Calculated properties

r2SCAN gives Zr3Te (0 0 1) in I-4, tetragonal a surface energy per unit area of 1.28 J/m2.
r2SCAN predicts that TaON (0 1 0) in Pca2_1, orthorhombic has a surface energy per unit area of 1.57 J/m2.
PBE gives the (001) surface of CsRh2TlPb5 in Cmmm a surface energy per unit area of 0.18 J/m2.
PBE gives Sc2ZrAl (0 0 1) in I4/mmm, tetragonal a surface energy per unit area of 1.34 J/m2.